First-principles data

r2SCAN meta-GGA run on orthorhombic Y3GeN [#63] finished: average volume per atom = 21.1 Å³/atom
HSE06 hybrid DFT run on spinel Cr2LiO4 finished: maximum magnitude of the atomic-sphere moment μ(Cr) = 2.55 μ_B
HSE06 + spin-orbit coupling run on RbBrO3 [R3m], holes finished: S (600 K, doping 1e+18 cm⁻³) = 686 uV/K, S (600 K, doping 1e+19 cm⁻³) = 488 uV/K, S (600 K, doping 1e+20 cm⁻³) = 294 uV/K, S (600 K, doping 1e+21 cm⁻³) = 127 uV/K
r2SCAN with HSE06 band edges run on Ca3Al3NbSi2O14 [P321] (remark: only lower bounds) finished: EC − EF at the n-type dopability limit = 0.74 eV